First-principles data

Task: estimate the HSE06 result for a neutral Hf interstitial in HfZrSn2S8 [I-4m2] (24-atom cell).
Answer: largest shift of a host atom 0.968 Å

Task: estimate the HISS+SOC result for a (010)-oriented TaNiP surface [Pnma] (d_slab = 3.6 Å).
Answer: calculated band gap 0.00 eV

Q: What does PBE0@PBE give for a neutral Se vacancy (site 2 of 3) in As2Se3 [C2/m] (30-atom cell) (remark: doubtful: the cell's symmetry or starting geometry may have kept it from a lower structure)?
A: The calculated widest gap near the Fermi level is 1.613 eV and the calculated gap between filled and empty levels is 1.613 eV.
When undoped As2Se3 (phase not stated) is measured, the optical gap is 1.78 eV (single crystal, 298 K, photon energy where absorption coefficient is 100 cm-1).

Task: estimate the HSE06 result for a (100)-oriented La2Ni2Ga surface [Cmmm] (d_slab = 7.9 Å) (remark: doubtful: it includes the strain energy of another functional's geometry).
Answer: surface energy 1.07 J/m²

Task: estimate the HSE06 result for a substitutional Bi impurity at the Te site in stannite Cu2ZnSiTe4 [I-42m] (1 out of 16).
Answer: calculated widest gap near the Fermi level 0.392 eV and calculated gap between filled and empty levels 0.000 eV
As measured, undoped Cu2ZnSiTe4 (tetragonal, I-42m) has a band gap of 1.47 eV.

Task: estimate the HSE06 result for Mg7AlPt4 [C2/m] (closely spaced dopants).
Answer: density of states within about 0.4 eV of the Fermi level 0.284 states/eV per atom

Task: estimate the HSE06 result for Hg substituting for Na in K2NaAlP2 [Ibam] (25% Hg).
Answer: calculated widest gap near the Fermi level 0.873 eV and calculated gap between filled and empty levels 0.000 eV

Task: estimate the r2SCAN result for a substitutional Cu impurity at the Pt site in IrCo2Pt [P4/nmm] (1 out of 8).
Answer: density of states within about 0.4 eV of the Fermi level 0.894 states/eV per atom, spin polarisation near the Fermi level -39.08 %, net spin moment of the cell 41.69 μB and largest spin moment on one atom 2.116 μB

Task: estimate the rVV10 result for a substitutional Cl impurity at the O site (site 3 of 3) in GeS2O8 [C2/m] (1 out of 24).
Answer: substitution energy 2.09 eV

Q: What does PBEsol give for a (100)-oriented TaPd surface [P4/nmm] (d_slab = 9.8 Å)?
A: The density of states within about 0.2 eV of the Fermi level is 0.945 states/eV per atom.

Q: What does HSE06 give for As substituting for Se (site 1 of 3) in Cd7ZnS5Se3 [P3m1] (1 in 9) (remark: doubtful: it includes the strain energy of another functional's geometry)?
A: The substitution energy is 2.36 eV.

Q: What does PET-OMAD-S (machine-learned potential) give for a neutral C interstitial in Hf3NbC4 [Cmmm] (32-atom cell, from the pure elements)?
A: The defect formation energy is 3.93 eV.